DFT results

Mo(110)/RhSi(001) contact (bcc Mo, B20 RhSi), stack given from the bottom upwards, 6:2 matched surface cells, coherency strain up to 2.5%, azimuthal misorientation 13° between successive crystals' close-packed rows; r²SCAN (remark: this method missed its lab check; an idealized interface); W_adh, RhSi on Mo: 3.52 J m⁻²